Computed values

* Br8Cl2Sr5 (No. 85): an estimate of Eu²⁺'s light (r2SCAN+U ΔSCF and a learned potential's force constants) estimated Stokes shift of the Eu²⁺ emission 0.12 eV, estimated Eu²⁺ emission bandwidth at room temperature 132 meV
* KNaSiO3 (P21), site: K: r2SCAN+U ΔSCF estimate (by force constants at a structure that a learned potential relaxed and DFT didn't) estimated Stokes shift of the Eu²⁺ emission 0.68 eV, estimated Eu²⁺ emission bandwidth at room temperature 330 meV
* monticellite (CaMgSiO4) (Pnma): an estimate of Eu²⁺'s light (r2SCAN+U ΔSCF and a learned potential's force constants) estimated Stokes shift of the Eu²⁺ emission 0.48 eV, estimated Eu²⁺ emission bandwidth at room temperature 305 meV
* KNaSiF6 (F-43m), site: K: an estimate of Eu²⁺'s light (r2SCAN+U ΔSCF and a learned potential's force constants) estimated Stokes shift of the Eu²⁺ emission 0.18 eV, estimated Eu²⁺ emission bandwidth at room temperature 162 meV